Computed values

## RbCuO (I4/mmm)
PBEsol results
softest optical mode frequency at q = 0 (negative if unstable): 48.70 1/cm
orientation-averaged phonon thermal conductivity at 300 K: 1.715 W/(m K)
lattice contribution to the thermal conductivity normal to the c axis at 300 K: 1.700 W/(m K)
c-axis phonon thermal conductivity κ<sub>ph</sub> at T = 300 K: 1.745 W/(m K)
mean κ<sub>lat</sub> of the monoisotopic crystal at T = 300 K: 1.719 W/(m K)

## lithium aluminum selenide (LiAlSe2) (I-42d, no. 122), at the lattice parameters of LiAlS2
r2SCAN results
remark: without LO-TO splitting
ω<sub>max</sub>(Γ): 460 1/cm